First-principles data

A-La<sub>2</sub>O<sub>3</sub>, Ge<sub>La</sub>, charge -2, spin 1/2, about C1 symmetry, nucleus: La with 7 O at 2.34 to 2.81 Å, 3.89 Å from the atom with the most spin; HSE06 hybrid DFT (remark: this charge is never the stable one; the isotropic part lacks core polarization); A<sub>iso</sub>(¹³⁹La) 14.8 MHz; ¹³⁹La dipolar hyperfine term A<sub>dip</sub> (A∥ = A<sub>iso</sub> + 2A_dip) 1.77 MHz